When SbScTe [P4/nmm, no. 129] is calculated with GGA-PBEsol, the density of states within about 0.2 eV of the Fermi level is 0.450 states/eV per atom, the Drude plasma energy (mean over directions) is 4.823 eV, the Drude plasma energy (in the basal plane) is 5.672 eV, the Drude plasma energy (along c) is 2.329 eV, the resistivity times mean free path, ρλ (mean over directions) is 16.07 10⁻¹⁶ Ω m² and the resistivity times mean free path, ρλ (in the basal plane) is 11.91 10⁻¹⁶ Ω m². We ran PET-MAD-S 1.6 (machine-learned potential) on CaI6RhTl [P312, no. 149] and found that its elastic constant C44 is 6.95 GPa, its Poisson's ratio (Hill average) is 0.335, its longitudinal speed of sound in a polycrystal is 1.999 km/s, its transverse speed of sound in a polycrystal is 0.996 km/s and its elastic Debye temperature is 96.15 K. We ran GGA-PBEsol on B4N3P [P3m1, no. 156] and found that its energy of formation is -0.70 eV/atom. We ran MVS on CdPbS3Sn [P3m1, no. 156] and found that its theoretical smallest direct gap is 0.722 eV. When Al3As3GaSb [R3m, no. 160] is calculated with GGA-PBEsol, the energy of formation is -0.31 eV/atom. We ran r²SCAN on Sr2IrNiO6 [Fm-3m] and found that its net moment is 0.50 μB/atom. When CaCd2Cs2S4 [C2/m, no. 12] is calculated with GGA-PBEsol (remark: without LO-TO splitting), the top optical phonon is 293 cm-1. We ran PET-OMAD-S+D3(BJ) (machine-learned potential) on GeHf3O8 [P-43m, no. 215] and found that its mean lattice thermal conductivity at 300 K is 7.431 W/(m K) and its mean lattice thermal conductivity at 300 K with a single isotope of each element is 7.458 W/(m K).